Compound	Symmetry	Case	Functional	Remark	Result
Nb₃Ta₃As₂P₄	No. 44	superlattice period 1 + 1	r2SCAN	doubtful: it includes the strain energy of another functional's geometry	enthalpy of formation -0.92 eV/atom
MnBi2Te4	-	sheet	PBE+D3(BJ)	-	enthalpy of formation -0.13 eV/atom
VScSiGe	No. 4	superlattice period 2 + 2	PBE	-	theoretical density 5.063 g/cm^3; average nearest-neighbor distance 2.514 Å; cell parameter a 6.823 Å; unit-cell parameter b 5.126 Å; c-axis length 7.375 Å; cell angle beta (conventional cell) 90.04 deg
AlGaIn₂As₂P₂	No. 25	superlattice period 2 + 2	SevenNet-0 (machine-learned potential)	-	cell volume per atom 24.9 Å³/atom
CdHgZn2Se2Te2	Pm	1 + 1 superlattice	Stillinger-Weber (force field)	-	cell volume per atom 28.1 Å³/atom
tantalum(IV) sulfide	-	two-dimensional crystal, bilayer, one layer rotated by 180°, S at the hollow site	PBEsol	-	work function φ 6.04 eV
Ga2SeS	-	sheet, two layers, turned 180°, S over a hollow	LDA	doubtful	electron affinity χ 4.21 eV
InGa2AlP4	Pm	-	GFN1-xTB (tight binding)	-	cell volume per atom 22.9 Å³/atom
ScBiSe2Te	-	sheet, two layers, turned 180°, Te over Sc	PBE+D3(BJ)	-	binding energy per unit area between the two layers 0.363 J/m²
Ga₂TeSe	-	two-dimensional crystal	PBE+D3(BJ)	doubtful	electron affinity χ 4.17 eV
Y4SbBi3	Pm-3m	-	PBE	-	highest Γ-point phonon frequency of the simulation cell 149.8 cm^-1
HgGeSe₂	-	two-dimensional crystal, bilayer, one layer rotated by 180°, Se at the hollow site	rev-vdW-DF2	-	cell parameter a 4.113 Å; average nearest-neighbor distance 2.625 Å; geometric thickness (center to center of the outermost atoms) 12.38 Å; center-to-center interlayer distance 7.489 Å
ZrS2	-	sheet, two layers, parallel, S over S	PBE+D3(BJ)	-	ionization energy 6.39 eV
GaAlIn₂Sb₄	No. 160	superlattice period 2 + 2	PBE	-	theoretical density 5.075 g/cm^3; average nearest-neighbor distance 2.741 Å; cell parameter a 4.549 Å; c-axis length 89.12 Å; average distance from Ga to its 4 nearest neighbors 2.738 Å; average distance from Al to its 4 nearest neighbors 2.737 Å
Ru₄NbTaTi₂	No. 123	superlattice period 1 + 1	PBEsol	-	N(E) within ~0.4 eV of EF 0.705 states/eV per atom
MoHfN₂	No. 187	-	PBE	-	cell volume per atom 10.9 Å³/atom